Calculated properties

HSE06, with the vacuum from r2SCAN predicts that the (201̄) surface of TlAlS₂ (C2/m, #12) has an ionisation energy (IE) of the most stable crystal face calculated with HSE06 of 6.34 eV and an electron affinity χ calculated with HSE06 of 3.03 eV.
HSE06, with the vacuum from r2SCAN+rVV10 predicts that the (100) surface of defect chalcopyrite mercury gallium sulfide (I4̄, #82) has an ionisation energy (IE) of the most stable crystal face calculated with HSE06 of 7.51 eV and an electron affinity χ calculated with HSE06 of 4.81 eV.
HSE06, with the vacuum from r2SCAN+rVV10 predicts that the (100) surface of NiPdO4 (P2/c) has an ionisation energy (IE) of the most stable crystal face calculated with HSE06 of 9.15 eV and an electron affinity χ calculated with HSE06 of 6.73 eV.
HSE06, with the vacuum from r2SCAN+rVV10 gives the (001) surface of Sc₂O₂ICl (Pmmn, #59) an ionisation energy (IE) of the most stable crystal face calculated with HSE06 of 6.55 eV and an electron affinity χ calculated with HSE06 of 3.39 eV.
HSE06, with the vacuum from r2SCAN+rVV10 predicts that the (101̄1) surface of Ga₂UO₆ (P3̄1m, #162) has an ionisation energy (IE) of the most stable crystal face calculated with HSE06 of 9.13 eV and an electron affinity χ calculated with HSE06 of 5.96 eV.
HSE06, with the vacuum from r2SCAN+rVV10 predicts that the (110) surface of Ga₂TeS₂ (I4₁md, #109) has an ionisation energy (IE) of the most stable crystal face calculated with HSE06 of 6.03 eV and an electron affinity χ calculated with HSE06 of 3.07 eV.
HSE06, with the vacuum from r2SCAN+rVV10 gives the (0001) surface of KAs₄O₆Cl (P6/mmm, #191) an ionisation energy (IE) of the most stable crystal face calculated with HSE06 of 7.07 eV and an electron affinity χ calculated with HSE06 of 2.40 eV.